Simulation summary

[LAK on r2SCAN geometries] a-InGaZnO4 cooled at a rate of 3 × 10¹² K/s, Ga atom (bonded to 4 O; 2.76 Å from the defect) at an O vacancy holding one H (charge +1; as H on metal; the missing O was bonded to 3 Ga; nearest metals Ga at 1.6 Å, Ga at 2.1 Å, Ga at 2.7 Å, Ga at 2.8 Å and In at 3.3 Å) (remark: such values missed their lab check; a learned potential made the glass; includes a lasting rearrangement of the glass): gallium-71 quadrupolar coupling C_Q = 14.2 MHz